Calculated properties

## monoclinic Ag6ZnAl3 (P2_1/m)
r²SCAN results
shortest Ag–Al distance: 2.72 Å
shortest Ag–Zn distance: 2.77 Å

## orthorhombic Fe3PtAl4 (Pmmm)
r²SCAN results
ρλ along the worst axis: 81.4 ×10⁻¹⁶ Ω m²

## orthorhombic Rb7O2BrCl2 (Imm2)
r2SCAN+rVV10 results
electron effective mass along a: 0.41 m_0
conduction-band effective mass along c: 0.48 m_0
b-axis electron effective mass: 0.48 m_0

## monoclinic Sc2Nb2C3 (C2/m)
r²SCAN results
unscreened plasma frequency: 3.43 eV
root-mean-square Fermi velocity: 3.63 ×10⁵ m/s
interconnect figure of merit ρλ: 16.2 ×10⁻¹⁶ Ω m²
plasma frequency along the direction where it is lowest: 2.48 eV
maximum Drude plasma frequency: 3.95 eV
product of bulk resistivity and mean free path (ρ0λ) along the optimal axis: 13.2 ×10⁻¹⁶ Ω m²